Computed values

orthorhombic La3N2 (No. 71); r²SCAN; volume: 23 Å³/atom
tetragonal Li2Be(CN2)2 (No. 122); HSE; volume: 12 Å³/atom